Computed values

H-passivated Si(110) (initially one H per top-layer Si) with HCl added at a coverage of 2.4 nm⁻², recoil ejection of Cl from the surface, 1.25 nm² slab at 0 K, Cl launched at 9.322 eV along the outward normal from 1.01 Å below the top atom, 1 bond to substrate Si, single run by r2SCAN molecular dynamics → normal translational energy En of Cl at time 7.6 fs 9.08 eV, normal translational energy En of Cl at time 15.4 fs 8.33 eV, normal translational energy En of Cl at time 22.2 fs 7.43 eV, normal translational energy En of Cl at time 30.88 fs 6.21 eV, normal translational energy En of Cl at time 40.28 fs 5.00 eV, normal translational energy En of Cl at time 50.56 fs 3.93 eV